With RPBE at r2SCAN's lattice, we obtain for N on Si's site in diamond cubic Si (space group Fd-3m) (charge +1, Td symmetry) an average N–Si bond length (4 bonds of the defect N, 64-site supercell, single k-point) of 2.046 Å.